Computed values

Calculations on BaSr$_4$O$_5$ [C2/m] with r2SCAN+rVV10 yield a net moment of 0.00 μB/atom.

Calculations on Cd$_2$SeS [P3m1] with HSE06+D3 yield a net moment of 0.00 μB/atom.

With r2SCAN, we obtain for MnFeCo6 [Amm2] a net moment of 2.23 μB/atom.

Calculations on Cu$_6$Zn$_2$Ge [P-1] with PBEsol yield a net moment of 0.00 μB/atom.

Calculations on Na3AgS2 [R-3c] with HSE06 yield a net moment of 0.00 μB/atom.

With HSEsol, we obtain for HgIn$_4$Te$_3$ [P-43m] a net moment of 0.00 μB/atom.

Calculations on Sc3CoGa5 [Amm2] with r2SCAN yield a net moment of 0.00 μB/atom.

Calculations on Zr4Pd2O [Fd-3m] with PBEsol yield a net moment of 0.00 μB/atom.

Calculations on La$_3$Au$_2$N [Cmcm] with PBEsol yield a net moment of 0.00 μB/atom.

With r2SCAN+rVV10, we obtain for wurtzite aluminum nitride [P6$_3$mc] a net moment of 0.00 μB/atom.

With r2SCAN, we obtain for Pr$_2$ThS$_5$ [Pnma] (remark: 4f moments left out) a net moment of 0.00 μB/atom.

Calculations on Li2S2 [P42/mnm] with r2SCAN yield a net moment of 0.00 μB/atom.

Calculations on KCuS [Pnma] with r2SCAN+rVV10 yield a net moment of 0.00 μB/atom.

With rev-vdW-DF2, we obtain for Y$_3$C$_2$ [P-3m1] a net moment of 0.00 μB/atom.

Calculations on platinum sesquisulfide [Cmmm] with r2SCAN+D4 yield a net moment of 0.00 μB/atom.

Calculations on Co2V2O7 [P21/c] with r2SCAN+U yield a net moment of 0.00 μB/atom.

With r2SCAN, we obtain for PuPdSi$_3$ [I4mm] (remark: the magnetic order is undecided) a net moment of 1.04 μB/atom.

Calculations on GdRh [Pm-3m] with r2SCAN yield a net moment of 3.48 μB/atom. When GdRh (phase not stated) is measured, the saturation moment per atom is 3.3 μB (4.2 K).

With r2SCAN+rVV10, we obtain for Y5Ge2Te2 [Cmce] (remark: the magnetic order is undecided) a net moment of 0.06 μB/atom.

Calculations on RbNaO [P4/nmm] with r2SCAN yield a net moment of 0.00 μB/atom.

Calculations on HfZnAl [Imma] with PBEsol yield a net moment of 0.00 μB/atom.

Calculations on Bi$_4$Te$_3$Se$_3$ [R3m] with HSE06+D3 yield a net moment of 0.00 μB/atom.

Calculations on Gd$_2$MoO$_6$ [C2/c] with r2SCAN+U (remark: the magnetic order is undecided) yield a net moment of 0.00 μB/atom.

With r2SCAN+rVV10, we obtain for Mg$_2$CdZn$_2$Te$_5$ [I-4m2] a net moment of 0.00 μB/atom.